Computed values

Q: What does transition-state theory on r2SCAN+rVV10 give for trimethylindium adsorbed on a full inhibitor layer of (dimethylamino)trimethylsilane (bound by SiMe3(NMe2) + H* → SiC3H9* + C2H7N; 2.7 per nm²), less one molecule per cell, on amorphous Al2O3 with 7.2 OH/nm² (lateral cell area: 1.11 nm²) (remark: not checked against measurements; one patch of a glass that a learned potential made; the slab has a lower form; with estimated vibrations)?
A: The Arrhenius activation energy of molecular desorption (250 °C) is 1.29 eV, the log10 of the prefactor of molecular desorption in s⁻¹ (250 °C) is 19.9, the log10 of the rate constant of molecular desorption in s⁻¹ (150 °C) is 4.5, the log10 of the rate constant of molecular desorption in s⁻¹ (250 °C) is 7.5 and the log10 of the rate constant of molecular desorption in s⁻¹ (350 °C) is 9.4.

Q: What does transition-state theory on r2SCAN+rVV10 give for tris(cyclopentadienyl)lanthanum adsorbed on bare TiN(100) slab (lateral cell area: 1.16 nm²) (remark: not checked against measurements)?
A: The Arrhenius activation energy of molecular desorption (250 °C) is 1.20 eV, the log10 of the prefactor of molecular desorption in s⁻¹ (250 °C) is 18.5, the log10 of the rate constant of molecular desorption in s⁻¹ (150 °C) is 4.1, the log10 of the rate constant of molecular desorption in s⁻¹ (250 °C) is 6.9, the log10 of the rate constant of molecular desorption in s⁻¹ (350 °C) is 8.7 and the log10 of the rate constant of molecular desorption in s⁻¹ (450 °C) is 10.0.

Q: What does transition-state theory on optB88-vdW//r2SCAN+rVV10 give for methoxo(methyl)bis(methylcyclopentadienyl)hafnium adsorbed on a full inhibitor layer of butanethiol (bound by BuSH → C4H9S* + ½ H2; 6.1 per nm²), less one molecule per cell, on bare W(110) slab (lateral cell area: 1.48 nm²) (remark: not checked against measurements; the reference layer relaxed to a lower form; with estimated vibrations)?
A: The Arrhenius activation energy of molecular desorption (250 °C) is 0.85 eV, the log10 of the rate constant of molecular desorption in s⁻¹ (150 °C) is 8.6, the log10 of the rate constant of molecular desorption in s⁻¹ (250 °C) is 10.5 and the log10 of the rate constant of molecular desorption in s⁻¹ (350 °C) is 11.8.

Q: What does transition-state theory on optB88-vdW//r2SCAN+rVV10 give for tetrakis(ethylmethylamido)hafnium adsorbed on bare WC(0001), ending in W (0.88 nm² cell) (remark: not checked against measurements; a lower, reacted state exists; crowded by its periodic images)?
A: The Arrhenius activation energy of molecular desorption (250 °C) is 3.64 eV, the log10 of the rate constant of molecular desorption in s⁻¹ (150 °C) is -19.1, the log10 of the rate constant of molecular desorption in s⁻¹ (250 °C) is -10.8, the log10 of the rate constant of molecular desorption in s⁻¹ (350 °C) is -5.2 and the log10 of the rate constant of molecular desorption in s⁻¹ (450 °C) is -1.2.

Task: estimate the transition-state theory on rev-vdW-DF2//r2SCAN+rVV10 result for methoxo(methyl)bis(methylcyclopentadienyl)hafnium adsorbed on a-HfO2 (F coverage: 6.7 nm⁻²) (lateral cell area: 1.19 nm²) (remark: not checked against measurements; one patch of a glass that a learned potential made; the slab has a lower form).
Answer: Arrhenius activation energy of molecular desorption (250 °C) 1.45 eV, log10 of the rate constant of molecular desorption in s⁻¹ (150 °C) 3.3, log10 of the rate constant of molecular desorption in s⁻¹ (250 °C) 6.6, log10 of the rate constant of molecular desorption in s⁻¹ (350 °C) 8.8 and log10 of the rate constant of molecular desorption in s⁻¹ (450 °C) 10.4

Task: estimate the transition-state theory on r2SCAN+rVV10 result for MoO2Cl2 adsorbed on a full inhibitor layer of butanethiol (bound by BuSH → C4H9S* + ½ H2; 5.9 per nm²), less one molecule per cell, on bare Mo(110) slab (lateral cell area: 1.54 nm²) (remark: not checked against measurements; it binds more strongly between the inhibitors; the adsorbed precursor is ionized, so this holds only at about one per cell; with estimated vibrations).
Answer: Arrhenius activation energy of molecular desorption (400 °C) 0.94 eV, log10 of the prefactor of molecular desorption in s⁻¹ (400 °C) 16.4, log10 of the rate constant of molecular desorption in s⁻¹ (250 °C) 7.4, log10 of the rate constant of molecular desorption in s⁻¹ (400 °C) 9.4 and log10 of the rate constant of molecular desorption in s⁻¹ (550 °C) 10.7

Task: estimate the transition-state theory on rev-vdW-DF2//r2SCAN+rVV10 result for (cyclopentadienyl)tris(dimethylamido)hafnium adsorbed on OH-terminated wurtzite ZnO(0001) with a bridging hydroxyl density of 5.6 nm⁻² (lateral cell area: 1.08 nm²) (remark: not checked against measurements; a lower, reacted state exists; includes a rearrangement of the surface; the adsorbed molecule has a nearly broken bond; the polar slab has an unscreened field).
Answer: Arrhenius activation energy of molecular desorption (250 °C) 1.75 eV, log10 of the rate constant of molecular desorption in s⁻¹ (150 °C) 2.1, log10 of the rate constant of molecular desorption in s⁻¹ (250 °C) 6.1, log10 of the rate constant of molecular desorption in s⁻¹ (350 °C) 8.7 and log10 of the rate constant of molecular desorption in s⁻¹ (450 °C) 10.7

Q: What does transition-state theory on ωB97M-V//r2SCAN+rVV10 give for Co(CO)3(NO) adsorbed on amorphous SiO2 with 4.1 OH/nm² (lateral cell area: 1.45 nm²) (remark: not checked against measurements; its electronic state is in doubt; one patch of a glass that a learned potential made; the slab has a lower form)?
A: The Arrhenius activation energy of molecular desorption (250 °C) is 0.58 eV, the log10 of the rate constant of molecular desorption in s⁻¹ (150 °C) is 10.6, the log10 of the rate constant of molecular desorption in s⁻¹ (250 °C) is 12.0 and the log10 of the rate constant of molecular desorption in s⁻¹ (350 °C) is 12.9.

Task: estimate the transition-state theory on rev-vdW-DF2//r2SCAN+rVV10 result for AlCl3 adsorbed on a full inhibitor layer of aniline (bound by aniline → C6H6N* + ½ H2; 5.4 per nm²) on bare Cu(111) slab (lateral cell area: 1.48 nm²) (remark: not checked against measurements; with estimated vibrations).
Answer: Arrhenius activation energy of molecular desorption (250 °C) 0.61 eV, log10 of the rate constant of molecular desorption in s⁻¹ (150 °C) 9.2, log10 of the rate constant of molecular desorption in s⁻¹ (250 °C) 10.6 and log10 of the rate constant of molecular desorption in s⁻¹ (350 °C) 11.5

Q: What does transition-state theory on r2SCAN+rVV10 give for dicarbonyl(cyclopentadienyl)(ethyl)ruthenium adsorbed on bare Co(0001) slab (lateral cell area: 0.84 nm²)?
A: The Arrhenius activation energy of molecular desorption (250 °C) is 2.27 eV, the log10 of the prefactor of molecular desorption in s⁻¹ (250 °C) is 19.5, the log10 of the rate constant of molecular desorption in s⁻¹ (150 °C) is -7.5, the log10 of the rate constant of molecular desorption in s⁻¹ (250 °C) is -2.3, the log10 of the rate constant of molecular desorption in s⁻¹ (350 °C) is 1.1 and the log10 of the rate constant of molecular desorption in s⁻¹ (450 °C) is 3.6.

Q: What does transition-state theory on optB88-vdW//r2SCAN+rVV10 give for imidazole adsorbed on bare Ru(0001) slab (lateral cell area: 1.01 nm²) (remark: not checked against measurements)?
A: The Arrhenius activation energy of molecular desorption (250 °C) is 1.52 eV, the log10 of the rate constant of molecular desorption in s⁻¹ (150 °C) is 0.5, the log10 of the rate constant of molecular desorption in s⁻¹ (250 °C) is 4.0, the log10 of the rate constant of molecular desorption in s⁻¹ (350 °C) is 6.3 and the log10 of the rate constant of molecular desorption in s⁻¹ (450 °C) is 8.0.

Task: estimate the transition-state theory on rev-vdW-DF2//r2SCAN+rVV10 result for Mo(C6H6)2 adsorbed on distorted cubic TaN(100), bare (lateral cell area: 1.54 nm²) (remark: not checked against measurements; a lower, reacted state exists; a structure isn't fully relaxed; its electronic state is in doubt; the ideal slab's distortion is peculiar to this cell).
Answer: Arrhenius activation energy of molecular desorption (250 °C) 0.83 eV, log10 of the rate constant of molecular desorption in s⁻¹ (150 °C) 6.6, log10 of the rate constant of molecular desorption in s⁻¹ (250 °C) 8.6, log10 of the rate constant of molecular desorption in s⁻¹ (350 °C) 9.8 and log10 of the rate constant of molecular desorption in s⁻¹ (450 °C) 10.7

Task: estimate the transition-state theory on optB88-vdW//r2SCAN+rVV10 result for dichlorobis(cyclopentadienyl)hafnium adsorbed on amorphous RuO2 film on Ru(0001) bearing 3.8 OH/nm² (model of the native oxide on Ru) (lateral cell area: 1.57 nm²) (remark: not checked against measurements; includes a rearrangement of the surface; its electronic state is in doubt; one patch of a glass that a learned potential made).
Answer: Arrhenius activation energy of molecular desorption (250 °C) 1.41 eV, log10 of the rate constant of molecular desorption in s⁻¹ (150 °C) 1.4, log10 of the rate constant of molecular desorption in s⁻¹ (250 °C) 4.6, log10 of the rate constant of molecular desorption in s⁻¹ (350 °C) 6.8 and log10 of the rate constant of molecular desorption in s⁻¹ (450 °C) 8.4

Q: What does transition-state theory on optB88-vdW//r2SCAN+rVV10 give for tetrakis(tert-butoxo)hafnium adsorbed on a-Si3N4 surface at coverages of 4.3 nm⁻² for F and 4.3 nm⁻² for NH (lateral cell area: 1.16 nm²) (remark: not checked against measurements; crowded by its periodic images; one patch of a glass that a learned potential made; the slab has a lower form)?
A: The Arrhenius activation energy of molecular desorption (250 °C) is 1.50 eV, the log10 of the rate constant of molecular desorption in s⁻¹ (150 °C) is 2.7, the log10 of the rate constant of molecular desorption in s⁻¹ (250 °C) is 6.2, the log10 of the rate constant of molecular desorption in s⁻¹ (350 °C) is 8.5 and the log10 of the rate constant of molecular desorption in s⁻¹ (450 °C) is 10.1.

Q: What does transition-state theory on r2SCAN+rVV10 give for bis(ethylcyclopentadienyl)ruthenium adsorbed on a full inhibitor layer of butanethiol (bound by BuSH + NH2* → C4H9S* + NH3; 3.4 per nm²), less one molecule per cell, on NH2- and H-passivated Si(100)-(2×1) with one of each on every dimer and the NH2 groups lined up on a single side of the row (lateral cell area: 1.18 nm²) (remark: not checked against measurements; crowded by its periodic images; with estimated vibrations)?
A: The Arrhenius activation energy of molecular desorption (250 °C) is 0.98 eV, the log10 of the prefactor of molecular desorption in s⁻¹ (250 °C) is 18.2, the log10 of the rate constant of molecular desorption in s⁻¹ (150 °C) is 6.5, the log10 of the rate constant of molecular desorption in s⁻¹ (250 °C) is 8.8 and the log10 of the rate constant of molecular desorption in s⁻¹ (350 °C) is 10.3.

Task: estimate the transition-state theory on optB88-vdW//r2SCAN+rVV10 result for Mo(CO)6 adsorbed on bare TiC(100) slab (lateral cell area: 1.21 nm²) (remark: not checked against measurements).
Answer: Arrhenius activation energy of molecular desorption (250 °C) 1.11 eV, log10 of the rate constant of molecular desorption in s⁻¹ (150 °C) 6.8, log10 of the rate constant of molecular desorption in s⁻¹ (250 °C) 9.4, log10 of the rate constant of molecular desorption in s⁻¹ (350 °C) 11.1 and log10 of the rate constant of molecular desorption in s⁻¹ (450 °C) 12.3

Q: What does transition-state theory on r2SCAN+rVV10 give for HfCl4 adsorbed on a full inhibitor layer of aniline (bound by aniline + OH* → C6H6N* + H2O; 3.3 per nm²) on (0001) facet of hexagonal La2O3 bearing 10.0 hydroxyl (OH) groups per square nanometer (lateral cell area: 1.20 nm²) (remark: not checked against measurements; the slab has a lower form; the surface has many forms, and lower ones may exist; with estimated vibrations)?
A: The Arrhenius activation energy of molecular desorption (250 °C) is 0.71 eV, the log10 of the prefactor of molecular desorption in s⁻¹ (250 °C) is 19.2, the log10 of the rate constant of molecular desorption in s⁻¹ (150 °C) is 10.8 and the log10 of the rate constant of molecular desorption in s⁻¹ (250 °C) is 12.4.

Q: What does transition-state theory on HSE06-D3(BJ)//r2SCAN+rVV10 give for MoO2Cl2 adsorbed on a full inhibitor layer of aniline (bound by aniline + OH* → C6H6N* + H2O; 3.6 per nm²) on wurtzite CoO(0001) with 5.7 bridging OH per nm² (a model of cobalt's native oxide) (1.40 nm² cell) (remark: not checked against measurements; with estimated vibrations)?
A: The Arrhenius activation energy of molecular desorption (400 °C) is 1.90 eV, the log10 of the rate constant of molecular desorption in s⁻¹ (250 °C) is -0.4, the log10 of the rate constant of molecular desorption in s⁻¹ (400 °C) is 3.7 and the log10 of the rate constant of molecular desorption in s⁻¹ (550 °C) is 6.3.